formula & system & method & remark & energy of mixing from SnO and SnS as such sheets [meV/atom] \\
\hline
Sn2SO & sheet & SevenNet-0 (machine-learned potential) & doubtful: the cell and its end members may not have kept one structure & 109.5 \\